First-principles data

Task: estimate the HSE06 result for the γ-AgI(110)/cubic CdTe(110) heterojunction (remark: not checked against measurements).
Answer: Ev(AgI) - Ev(CdTe) -0.31 eV and Ec(AgI) - Ec(CdTe) 0.66 eV

Task: estimate the r2SCAN+rVV10 with HSE06 band edges result for the ferroelectric orthorhombic HfO2(110)/tetragonal CsN3(112) heterojunction.
Answer: Ev(HfO2) - Ev(CsN3) -0.05 eV and Ec(HfO2) - Ec(CsN3) 0.58 eV

Task: estimate the r2SCAN+rVV10 with dielectric-dependent hybrid r2SCAN band edges result for the tetragonal AlGaAs2(112) [zincblende (110)]/tetragonal AlInAs2(100) [zincblende (110)] heterojunction, lattice match 4 (remark: not checked against measurements).
Answer: Ev(AlGaAs2) - Ev(AlInAs2) -0.15 eV and Ec(AlGaAs2) - Ec(AlInAs2) 0.11 eV

Task: estimate the r2SCAN+rVV10 with dielectric-dependent hybrid r2SCAN band edges result for the cubic Ge(110)/tetragonal ZnSnP2(110) heterojunction (remark: not checked against measurements).
Answer: Ev(Ge) - Ev(ZnSnP2) 0.88 eV and Ec(Ge) - Ec(ZnSnP2) -0.29 eV